Calculated properties

When trigonal CaCd₂Sb₂ (P3̄m1, No. 164) is calculated with DFT (PBEsol) (remark: without LO-TO splitting), the ω_max(Γ) is 165 cm^-1. When tetragonal Na₂CuAsS₄ (I4̄2m, No. 121) is calculated with DFT (PBEsol) (remark: without LO-TO splitting), the ω_max(Γ) is 373 cm^-1. When manganese aluminium boride MAB phase (Cmmm, No. 65) (+2% uniaxial strain along [100]) is calculated with PET-OMat-S (machine-learned potential) (remark: without LO-TO splitting), the ω_max(Γ) is 867 cm^-1. When La2ZnO4 (I4/mmm) is calculated with DFT (r2SCAN) (remark: without LO-TO splitting), the ω_max(Γ) is 488 cm^-1. We ran MACE-MPA-0 (machine-learned potential) on triclinic Cd₄Hg₂S₄TeSe (P1, No. 1) (+4.5% biaxial strain in the (001) plane) (remark: without LO-TO splitting) and found that its ω_max(Γ) is 239 cm^-1. We ran PET-OMat-S (machine-learned potential) on tetragonal FePtCu₂ (P4mm, No. 99) (remark: without LO-TO splitting) and found that its ω_max(Γ) is 250 cm^-1. When LaNiC2 (Amm2) is calculated with DFT (r2SCAN) (remark: without LO-TO splitting), the ω_max(Γ) is 1376 cm^-1. We ran PET-OMat-S (machine-learned potential) on K2Na2SSe (P4mm) (remark: without LO-TO splitting) and found that its ω_max(Γ) is 218 cm^-1. We ran EAM (force field) on ZrPtNi4 (F-43m) (remark: without LO-TO splitting) and found that its ω_max(Γ) is 415 cm^-1. We ran DFT (r2SCAN) on Cr2Zn (I4/mmm) (remark: not the ground state; doubtful; without LO-TO splitting) and found that its ω_max(Γ) is 312 cm^-1. We ran PET-OMAD-S (machine-learned potential) on orthorhombic In₂GaBSb₂As₂ (Pmm2, No. 25) (on the lattice of In2GaBSb2P2) (remark: doubtful: it relaxed to a cell whose proportions differ from the given one's by over 8%; without LO-TO splitting) and found that its ω_max(Γ) is 565 cm^-1. We ran MACE-MPA-0 (machine-learned potential) on rhombohedral In₄GaP₃As₂ (R3m, No. 160) (remark: without LO-TO splitting) and found that its ω_max(Γ) is 327 cm^-1. When cubic Nb₆WAl (Pm3̄, No. 200) is calculated with DFT (PBEsol) (remark: without LO-TO splitting), the ω_max(Γ) is 302 cm^-1. We ran DFT (r2SCAN) on trigonal CaVZnF₆ (P312, No. 149) (on the lattice of SrVZnF6) (remark: without LO-TO splitting) and found that its ω_max(Γ) is 400 cm^-1. We ran DFT (PBEsol) on R-niobia (remark: without LO-TO splitting) and found that its ω_max(Γ) is 813 cm^-1. Experimentally, Nb2O5 (C2/m) has a highest zone-centre phonon of 995 cm⁻¹ (N, 298 K). We ran DFT (PBEsol) on Ba2P (Fm-3m) (remark: without LO-TO splitting) and found that its ω_max(Γ) is 188 cm^-1. When orthorhombic La₂Sc₃P₄As (Imm2, No. 44) (+1.6% biaxial strain in the (010) plane) is calculated with DFT (r2SCAN) (remark: without LO-TO splitting), the ω_max(Γ) is 315 cm^-1. When monoclinic PbZn₃Se₂Te₂ (Cm, No. 8) is calculated with DFT (r2SCAN) (remark: without LO-TO splitting), the ω_max(Γ) is 215 cm^-1. We ran DFT (PBEsol) on orthorhombic Si₃C (Imm2, No. 44) (remark: without LO-TO splitting) and found that its ω_max(Γ) is 657 cm^-1. We ran DFT (r2SCAN) on monoclinic Mg₄Zn₂S₄TeSe (Cm, No. 8) (+3% shear strain between [001] and [010]) (remark: without LO-TO splitting) and found that its ω_max(Γ) is 352 cm^-1. When orthorhombic cobalt monogermanide (Pnma, No. 62) (-2% biaxial strain in the (010) plane) is calculated with DFT (PBEsol) (remark: without LO-TO splitting), the ω_max(Γ) is 310 cm^-1. We ran DFT (PBEsol) on Mg5ZnO6 (P2/m) (remark: without LO-TO splitting) and found that its ω_max(Γ) is 627 cm^-1. When cubic Ag₃AsSe₄ (P4̄3m, No. 215) (-1.6% biaxial strain in the (111) plane) is calculated with DFT (PBEsol) (remark: without LO-TO splitting), the ω_max(Γ) is 226 cm^-1. When Sr4NiPtCu2P4 (Imm2) (+1% biaxial strain in the (001) plane) is calculated with MACE-MPA-0 (machine-learned potential) (remark: without LO-TO splitting), the ω_max(Γ) is 284 cm^-1.